Simulation summary

[r²SCAN] NbPd6Al intermetallic in P4/mmm, (111) face: surface energy = 1.9 J/m2
[r²SCAN+U] (001) GdFeO3-type O3VY surface: surface energy = 1.6 J/m2
[r²SCAN] Zn8In7Al8SbO32 in C2/m, (110) surface: surface energy = 1.3 J/m2
[r²SCAN] Ca2Pd3 intermetallic in Immm, (011) face: surface energy = 1.0 J/m2
[r²SCAN+rVV10] (210) beta-NaFeO2-type MgN2Sn surface: surface energy = 2.0 J/m2
[r²SCAN] Ag3AuCd in P21/m, (112) surface: surface energy = 0.9 J/m2
[r²SCAN+rVV10] CdZnSn2As4 (cadmium zinc tin arsenide) in I-4, (116) face: surface energy = 0.8 J/m2
[r²SCAN] Nb4WSi3 (niobium tungsten silicide) in I4/mcm, (210) face: surface energy = 2.6 J/m2
[GGA-PBEsol] CaNi4B (calcium nickel boride) in P6/mmm, (11-22) face, no spin: surface energy = 1.9 J/m2
[r²SCAN+rVV10] Ga in Cmce, (110) surface: surface energy = 0.9 J/m2 [observed: Ga (Cmce): mean surface energy 0.767 J/m² (283 to 293 K)]
[RPBE] Pd4S (palladium sulfide) in P-421c, (210) face: surface energy = 0.8 J/m2
[r²SCAN] ScCo2GeC in Cmcm, (010) surface, no spin: surface energy = 2.2 J/m2
[r²SCAN] Pd3S8 (palladium sulfide) in R-3, (10-11) face: surface energy = 0.3 J/m2
[r²SCAN] FeGa in P6/mmm, (10-10) surface: surface energy = 1.7 J/m2
[r²SCAN] Fe5Co4Ge (iron cobalt germanide) in C2/m, (20-1) face: surface energy = 2.5 J/m2
[r²SCAN] (110) CaGe4O9 surface in C2 (remark: may be polar): surface energy = 1.2 J/m2
[r²SCAN] Pd4Cu3Si in I4/mmm, (001) surface: surface energy = 1.6 J/m2
[r²SCAN] Hf3Zr2Si4 (hafnium zirconium silicide) in P21/c, (30-2) face: surface energy = 2.1 J/m2
[r²SCAN] (001) stannite BeCu2S4Sn surface: surface energy = 0.5 J/m2
[r²SCAN] Mg3Au6Cd intermetallic in P21/m, (010) face: surface energy = 0.9 J/m2
[r²SCAN+rVV10] (112) As3Mg4NaO12 surface in I-42d (remark: may be polar): surface energy = 1.4 J/m2
[r²SCAN] TiSn7O16 (titanium tin oxide) in Immm, (100) face: surface energy = 1.2 J/m2
[r²SCAN] (010) Al2Se2Te surface in Cc: surface energy = 0.3 J/m2
[r²SCAN+rVV10] (22-1) BiBr48Sb15 surface in Cm: surface energy = 0.2 J/m2